When ScAlTaNbO8 (Cm) is calculated with DFT-LDA, the electron effective mass is 1.11 m_e.
We ran r²SCAN on a HfW2TiO8(010) slab (Cmmm) (3.4 Å film) and found that its density of states within about 0.2 eV of the Fermi level is 0.515 states/eV per atom.